Simulation summary

La2GeTiO6 in R-3 by PBEsol => mean atomic volume 13.2 A^3/atom
La3Te2S in P-3m1, trigonal, under 6 GPa pressure by HSE06 => mean atomic volume 28.4 A^3/atom